First-principles data

| Compound | Space group | Method | Stiffness matrix element C11 [GPa] | Stiffness matrix element C12 [GPa] | Stiffness matrix element C13 [GPa] | Stiffness matrix element C22 [GPa] | Stiffness matrix element C23 [GPa] | Stiffness matrix element C33 [GPa] |
|---|---|---|---|---|---|---|---|---|
| Sc2Te3 | P-1 | r²SCAN+rVV10 | 79.9 | 22.8 | 25.3 | 80.0 | 25.4 | 73.7 |